First-principles data

compound & symmetry & case & functional & remark & result \\
\hline
InGaAl2P4 & #8 & - & PBE+D3(BJ) & doubtful: it includes the strain energy of another functional's geometry & E_form -0.42 eV per atom \\
ZrTiO4 & Pmn21 & (100) surface, 7.8 Å film & DFT-HSE06 & - & electron affinity χ 2.93 eV \\
CdZnO2 & #156 & (11-20)-oriented surface, 13.5 Å film & DFT-PBEsol & - & electron affinity χ 5.18 eV \\
LaSO & #64 & (1 1 0)-oriented surface, 8.0 Å film & DFT (LDA) & - & electron affinity χ 1.90 eV \\